Calculations on the reaction Si2H6(g) → SiH3* + SiH3* (dissociative adsorption; the two halves go to the two atoms of one dimer) at whichever two nearby dimer atoms give the lowest path (bare Ge and bare Ge) on clean Ge(001) 2×1 (periodic surface cell, 2.56 nm²) with transition-state theory on rev-vdW-DF2//r²SCAN+rVV10 (remark: r2SCAN+rVV10 missed its lab check on barriers; a lower path may exist) yield a lg(r/s⁻¹) per free surface site, gas → TS, 1 Torr, 300 °C of -2.8, a lg(r/s⁻¹) per free surface site, gas → TS, 1 Torr, 400 °C of -2.1, a lg(r/s⁻¹) per free surface site, gas → TS, 1 Torr, 500 °C of -1.5, a log10(k/s⁻¹) from the adsorbed state at 300 °C of 4.6, a log10(k/s⁻¹) from the adsorbed state at 400 °C of 5.8 and a log10(k/s⁻¹) from the adsorbed state at 500 °C of 6.7. With rev-vdW-DF2, we obtain for SiH3OC(CH3)(CHC(CH3)(O))* → acac* + SiH3* on Mo(110) (acac: acetylacetonate) (remark: it probably has a faster way to split) a TS O···Si distance (bond cleavage) of 2.23 angstrom, a transition-state imaginary-mode wavenumber with immobile slab atoms, sign dropped of 135 cm^-1, a net adsorbate charge at the transition state from Bader analysis of -1.95 e and a ZPE difference between transition state and initial state of -0.05 eV.